kyawthuite (BiSbO4) (C2/c); rVV10; calculated smallest direct band-gap energy E_g,dir: 2.41 eV
TiCoSn (F-43m); vdW-DF3-opt2; formation enthalpy: -0.34 eV/atom
α-manganese orthosilicate; revPBE+D3 (remark: D3 may have made this false); formation enthalpy: -2.03 eV/atom; vs observed: formation enthalpy = -1730.5 kJ/mol (298 K)
δ-tantalum nitride (Fm-3m); HSE; formation enthalpy: -0.90 eV/atom; vs observed: TaN (hexagonal): formation enthalpy = -1.3 eV/atom (298 K)